Simulation summary

Calculations on a two-dimensional crystal of ordered In0.5Ga0.5Te (#186) (3-layer) with HSE06@PBE yield a computed band gap E_g of 1.14 eV.

Calculations on the (11-20) surface of HgZnSeTe (P3m1) (6.4 Å film) with LDA yield a computed band gap E_g of 1.79 eV.